We ran r2SCAN meta-GGA on Sr4ZnO5 (I4) (on the lattice of Ca4ZnO5) and found that its computed smallest valence-to-conduction band gap at the same k-point is 3.688 eV.
When PbSi6C3 (R3m) is calculated with r2SCAN+rVV10, the D(E) averaged from about 0.2 eV below to about 0.2 eV above E_F is 0.139 states/eV per atom.
When TiW2Re4 (I4mm) is calculated with PET-MAD-S 1.6 (machine-learned potential), the K_0 is 233 GPa.
We ran SevenNet-0 (machine-learned potential) on Pd8AgAu (P2/m) and found that its Hill-averaged shear modulus G_H is 39.26 GPa, its E_VRH is 108.7 GPa, its isotropic Poisson ratio (VRH) is 0.384, its speed of sound (longitudinal, polycrystalline) is 4.161 km s⁻¹, its S-wave velocity of the polycrystalline material is 1.805 km s⁻¹ and its Debye temperature from elastic wave velocities is 241.2 K.
When Ba4HfSn2RuO12 (R-3m) is calculated with DFT (PBEsol), the magnetic moment is 0.10 μ_B/atom.
We ran HSE06+D3 on nitronium nitrate (nitrogen(V) oxide) (at 1 GPa) and found that its volumetric strain is -4.305 %.
When MgZnHg2SeTe3 (Amm2) is calculated with PET-OMat-S (machine-learned potential), the S-wave velocity of the polycrystalline material is 1.589 km s⁻¹ and the Debye temperature from elastic wave velocities is 166.0 K.
We ran HSE06 hybrid DFT on VSn2O6 (P4_2/mnm) (on the lattice of MoSn2O6) and found that its largest single-site spin moment (m_max) is 1.020 μ_B and its median energy of optical excitations is 8.591 eV.